When a surface Zn atom (bonded to 3 O, and to O of the adsorbate; 1.3 Å below the adsorbate-free surface's top heavy atom) beside the adsorbed product of the step O-ZnEt* + OH → O-Zn(OH)* + Et (earlier: ZnEt2 binds at O-H and loses Et as C2H6) on hydroxylated w-ZnO(0001) with a bridging OH coverage of 5.6 nm⁻² (coverage = 0.92/nm2) is calculated with PBEsol ΔSCF on r²SCAN+rVV10 geometries (remark: its lab check passed, but had no case like this; the slab has an unscreened polarization field; the slab's own field lowers the top's lines by roughly 0.2 eV against the substrate's; the product may have lower forms), the Zn 2p3/2 binding energy shift relative to the substrate peak is 0.30 eV.
When an O atom (of a hydroxyl; neighbours In at 2.18 Å (which has 5 O), In at 2.22 Å (6 O), In at 2.55 Å (6 O); H at 0.971 Å; 0.97 Å from the defect) at interstitial H (charge +1; as a hydroxyl; nearest metals In at 2.6 Å, In at 2.7 Å, In at 2.7 Å, Zn at 2.9 Å and Ga at 2.9 Å) in amorphous 5:1:6 indium-gallium-zinc oxide is calculated with LAK ΔSCF on r²SCAN geometries (remark: a learned potential made the glass; includes a lasting rearrangement of the glass; without the cell's charged background, about 0.2 eV higher per unit of positive charge), the O 1s chemical shift in binding energy, referenced to the average of all O sites in the defect-free film is 1.99 eV.
When Mg substituting for Hf complexed with Zr substituting for Hf in monoclinic hafnium oxide (charge -1, spin 1/2, about C1 symmetry, nucleus: Hf with 7 O at 2.03 to 2.21 Å, 2.16 Å from the atom with the most spin) is calculated with DD-PBE0 on HSE06 geometries (remark: this charge is never the stable one), the site spin magnetisation (Voronoi-cell integration) is -0.012 electrons.
We ran transition-state theory on HSE06-D3(BJ)//r²SCAN+rVV10 on the reaction O-B(OMe)2* + H2O → O-B(OH)(OMe)* + MeOH (co-reactant's ligand exchange; following O-H* + B(OMe)3 → O-B(OMe)2* + MeOH; the grafted B is bonded to one O of the surface) on α-cristobalite SiO2(101) with 4.9 single silanols per nm² (1.63 nm² cell) (remark: r2SCAN+rVV10 missed its lab check on barriers; a higher saddle may lie on the way; the products lie above the transition state) and found that its log10 of the number of barrier crossings per second per free site from the gas at 1 Torr and 100 °C is -0.5, its log10 of the number of barrier crossings per second per free site from the gas at 1 Torr and 200 °C is -0.3, its log10 of the number of barrier crossings per second per free site from the gas at 1 Torr and 300 °C is -0.1, its log10 of the number of barrier crossings per second per free site from the gas at 1 Torr and 400 °C is 0.0, its lg(k/s⁻¹) for passage over the barrier from the adsorbed state at 100 °C is 1.3 and its lg(k/s⁻¹) for passage over the barrier from the adsorbed state at 200 °C is 3.4.
We ran harmonic transition-state theory on rev-vdW-DF2 on CH3CH2I* dissociation to C2H5* and I* on the Ru(0001) surface at a Cp precoverage of 1.9 nm⁻² (in-plane cell area 1.59 nm²) (remark: this method missed its lab check on clean surfaces' barriers; further bonds break past the saddle) and found that its log10 of the forward rate constant in s⁻¹ at 200 °C is 12.4, its log10 of the forward rate constant in s⁻¹ at 300 °C is 12.5, its log10 of the forward rate constant in s⁻¹ at 400 °C is 12.6 and its log10 kb (s⁻¹ per site, unit coverages) at 300 °C is 0.5.
We ran PBEsol + spin-orbit coupling + Landauer transport on the (1 1 12)[1-10] symmetric tilt grain boundary in C11b WSi2 (remark: the same calculation in r2SCAN missed its lab check on pure metals' clean boundaries; sensitive to the cell, as the crystal has few channels) and found that its area-normalized resistance is 11.5 fΩ m², its average probability of electron reflection is 64.4 % and its area-normalised Landauer conductance, G/A is 0.05613 ×10¹⁵ S/m².
We ran TASK on r²SCAN geometries on CdTe (F-43m) with P on 3.12% of the Te sites (4.5×10²⁰ cm⁻³) (periodic array of neutral dopants, at the undoped r2SCAN+rVV10 lattice, no spin-orbit coupling) (remark: not checked against measurements) and found that its height of the valence-band maximum (VBM) above the Fermi energy is 0.120 eV and its Fermi level position below the conduction band minimum is 2.070 eV.
We ran r²SCAN on HSE06 geometries on Y substituting for Zr complexed with a missing O atom in zircon-type ZrSiO4 (charge 0, spin 1/2, about Cs symmetry, nucleus: O with 1 Si at 1.61 Å and 2 Zr at 2.23 to 2.25 Å, 1.61 Å from the atom with the most spin) (remark: this charge is never the stable one; in a test radical the isotropic part was over 25% off the all-electron value) and found that its ¹⁷O Fermi contact term is -57.3 MHz and its anisotropic part b of the ¹⁷O hyperfine interaction (A∥ = a_iso + 2b) is -14.4 MHz.
When an O vacancy with added S near the interface of SiO2 on the polar faces of 4H-SiC (0.7 Å into the amorphous SiO2 from interface 2, the C face (000-1) of 4H-SiC against SiO2) is calculated with HSE06 hybrid DFT (remark: one site in one model; this method missed its lab check), the +1/0 trap level above the valence band edge of 4H-SiC is 0.09 eV.
When an unsupported (001) film with a thickness of 1.11 nm, made of Al3Hf [I4/mmm] (tI8 D0₂₂ lattice, 5 layers thick, both surfaces Al-terminated) is calculated with PBEsol + non-self-consistent spin-orbit coupling on rescaled r²SCAN geometries, the DOS at EF is 0.363 states/(eV atom).
We ran r2SCAN meta-GGA on a Ga atom (bonded to 4 O; 3.20 Å from the defect) at an O vacancy (charge +2; the missing O was bonded to 2 In, 1 Ga and 1 Zn; nearest metals Zn at 2.2 Å, Ga at 2.3 Å, In at 2.5 Å, In at 2.5 Å and Ga at 3.2 Å) in amorphous In-Ga-Zn oxide (In:Ga:Zn = 4:1:1) (remark: such values missed their lab check; a learned potential made the glass; includes a lasting rearrangement of the glass) and found that its ⁷¹Ga quadrupole coupling constant (C_Q) is 13.5 MHz and its quadrupolar asymmetry is 0.37.
When P on Te's site in BiSbTe3 [P2/m] (an ordered alloy, on the 2n site with 1 Sb + 2 Bi neighbours at a mean 3.04 Å) is calculated with DD-RSH-CAM + a hydrogenic model with r²SCAN's band mass (remark: an unsure finite-size correction; spin-orbit coupling matters here, and is left out; this method missed its lab check), the trap level Et − Ev (−/0) is 0.00 eV and the trap depth Ec − Et (−/0) is 0.47 eV.